DFT results

* rock-salt NiO, Br-for-O substitution, 1 in 16: r²SCANh (remark: not the ground state; doubtful: the cell's symmetry or starting geometry may have kept it from a lower structure) calculated gap between filled and empty levels 0.000 eV
* monoclinic Pb7S3Se4 [Cm, #8], P-for-S substitution (site 2 of 3), 1 in 9: DFT (PBEsol) calculated gap between filled and empty levels 0.000 eV
* orthorhombic CaGeO3 perovskite, Cu-for-Ca substitution, 1 in 8: r²SCANh calculated gap between filled and empty levels 2.235 eV, net spin moment of the cell 1 μB, largest spin moment on one atom 0.736 μB
* triclinic MgNa2H4Se2O10 [P-1, #2], Pb-for-Na substitution, 1 in 4: AM05 calculated gap between filled and empty levels 0.581 eV
* triclinic Ba2LaRuO6 (barium lanthanum ruthenium oxide) [P-1, #2], Zr-for-Ru substitution, 1 in 4: DFT (PBEsol) (remark: not the ground state) calculated gap between filled and empty levels 0.000 eV
* rhombohedral Ba3Y4O9 (barium yttrium oxide) [R3, #146], K-for-Y substitution (site 2 of 4), 1 in 8: DD-RSH-CAM calculated gap between filled and empty levels 1.666 eV, net spin moment of the cell 2 μB, largest spin moment on one atom 0.826 μB
* tetragonal ordered Zr0.5Ti0.5GeTe [P4mm, #99], Hf-for-Zr substitution, 1 in 4: hybrid DFT (HSE06) calculated gap between filled and empty levels 0.000 eV
* tetragonal CaBi2O6 (calcium bismuth oxide) [P4_2/mnm, #136], Ti-for-Bi substitution, 1 in 8: BEEF-vdW calculated gap between filled and empty levels 0.000 eV
* Cd3Hg5Se8 [Pm], In substituting for Cd (site 1 of 3), 1 in 6: DFT-LDA calculated gap between filled and empty levels 0.000 eV
* NaHgSe [C2/m], neutral Na-on-Hg antisite, 24-atom cell: DD-r²SCANH calculated gap between filled and empty levels 1.450 eV, net spin moment of the cell 1 μB, largest spin moment on one atom 0.328 μB
* rhombohedral La2YLuO6 (lanthanum yttrium lutetium oxide) [R3, #146], neutral interstitial Lu, 30-atom cell: r²SCAN+D3(BJ)-ATM calculated gap between filled and empty levels 0.000 eV
* tetragonal CoRb5TeO2 [P4/mmm, #123]: hybrid DFT (HSE06) calculated gap between filled and empty levels 1.903 eV, largest spin moment on one atom 1.859 μB